DFT results

Zn3FeO4 (Pmc21) by r2SCAN+U => mean atomic volume 12.0 Å3/atom
NiPd4Au6 (C2/m) by r²SCAN => formation energy per atom -0.06 eV/atom
Ti3RuGa2Ge3 (P6_3/mcm) by r²SCAN => net magnetization 0.00 μB/atom
LiRuO3 (R3c) by HSE06 => net magnetization 0.00 μB/atom
Co3Cu5 (R-3m) by r²SCAN => modulus of elasticity in shear 71 GPa, elastic modulus 189 GPa
CuSi3 (Pmma) by r²SCAN => formation energy per atom 0.02 eV/atom
KSbTe2 (C2/c) by an optimally tuned hybrid with spin-orbit coupling => calculated bandgap energy 1.35 eV
Ag2MgSiTe4 (I-4) by HSE06 => calculated bandgap energy 1.78 eV
Li3MnGe4As2 (Pmmn) by r²SCAN => formation energy per atom -0.30 eV/atom
LaCuZrN2 (P4/mmm) by r²SCAN => formation energy per atom -1.15 eV/atom
Bi3V16O32 (P1) by r2SCAN+U (remark: the magnetic order is undecided) => max. atomic moment 1.39 Bohr magnetons, μ_0M 0.46 T, magnetic energy difference ΔE = E_other − E_FM (lowest-energy other order) 1 meV per magnetic atom
Ti2GeWN6 (R3) by r²SCAN => net magnetization 0.00 μB/atom
La3Fe2Si4 (Amm2) by r²SCAN (remark: the magnetic order is undecided) => max. atomic moment 2.39 Bohr magnetons, μ_0M 0.00 T, Fermi-level spin polarization magnitude 0.00 %, magnetic energy difference ΔE = E_other − E_FM (lowest-energy other order) -58.8 meV per magnetic atom
Rh(NO2)3 (R-3) by the RPA on formation and cohesion (on r2SCAN's orbitals) => ACFDT-RPA formation energy -0.22 eV/atom, RPA atomization energy per atom 3.69 eV/atom
NbV5Hg2 (P-4m2), (102) slab by r²SCAN => surface energy per unit area 2.02 J/m^2
TiN2O6 (P-31c) by r2SCAN+U+rVV10 => mean atomic volume 11.2 Å3/atom
BaSn2AsN (P-1) by r²SCAN => ρ_calc 4.61 g cm⁻³, energy above the lowest-energy combination of other phases 68 meV/atom, cohesive energy of the solid 3.74 eV/atom, density of states at the Fermi level 0.08 per eV per atom
B2 CoBe by r²SCAN => ρ_calc 6.62 g cm⁻³, cohesive energy of the solid 4.44 eV/atom, density of states at the Fermi level 0.848 per eV per atom; vs experiment: density 6.307 g/cm³ (X-ray density)
LaCuAl3 (I4mm) by PBEsol => bulk elastic modulus 88 GPa
La2PdS5 (P2_1/c) by r2SCAN+rVV10 => ρ_calc 5.19 g cm⁻³, energy above the lowest-energy combination of other phases 49 meV/atom, cohesive energy of the solid 5.24 eV/atom
Ba2CuSbO6 (Fm-3m) by r2SCAN+U => energy gain of the lowest magnetic state found (collinear or noncollinear) over the trial's own order 0.0 meV per magnetic atom, frozen-geometry noncollinear (NCL) energy gain 0.0 meV per magnetic atom, noncollinear (NCL) energy gain ΔE vs. the lowest collinear (CL) state 0.0 meV per magnetic atom, noncoplanar stabilization energy relative to the most stable coplanar or collinear spin configuration 0.0 meV per magnetic atom, energy of the FM state above the lowest magnetic order (collinear or noncollinear) 43 meV per magnetic atom, magnetisation μ₀M with spins free to rotate 0.00 T
BaMg2Fe2Cu2P4 (I4mm) by r²SCAN => formation energy per atom -0.60 eV/atom
MgV2S3 (R-3c) by PBEsol => max. atomic moment 1.86 Bohr magnetons, μ_0M 0.00 T, magnetic energy difference ΔE = E_other − E_FM (lowest-energy other order) -261 meV per magnetic atom
1T-zirconium(IV) sulfide by the RPA on formation and cohesion (on r2SCAN's orbitals) => RPA atomization energy per atom 5.53 eV/atom; vs experiment: cohesive energy 5.98 eV per atom (heats of formation)
nickel metaborate (C2/c), double counting: following, bands: pbesol, kelvin: 600 by PBEsol+DMFT at 600 K, paramagnetic => DMFT band gap in the paramagnetic phase 6.5 eV, largest long-lived local moment along one axis in paramagnetic DMFT 1.89 Bohr magnetons, maximum instantaneous local moment along a single axis (DMFT) 1.92 Bohr magnetons
L21 Ni2VAl by r²SCAN => modulus of elasticity in shear 64 GPa, elastic modulus 175 GPa
Ti3Mo18Re6Se32 (R3) by PBEsol => modulus of elasticity in shear 31 GPa, elastic modulus 77 GPa
YMn3O5 (R3m) by LDA+U, by the generalised Bloch theorem => spin-spiral period from the generalized Bloch theorem 10 Å
Mn2NbSi (Fm-3m) by r²SCAN => bulk elastic modulus 137 GPa
ZnMn4O5 (I4/m), (001) slab by r2SCAN+U => VBM depth below vacuum 4.30 eV
Cu2RhO2F (C2/m) by r²SCAN => formation energy per atom -0.77 eV/atom
TlCd3O(OH)4F3 (P1) by G0W0@HSE06 => minimum direct G0W0 band gap (HSE06 starting point) 3.84 eV, minimum direct gap minus fundamental gap (G0W0 on HSE06) 0.00 eV